Simulation summary

## hcp Mg [P63/mmc], +3% biaxial strain in the (10-10) plane
PBE+D3(BJ) results
remark: doubtful
energy relative to the unstrained cell: 8.250 meV/atom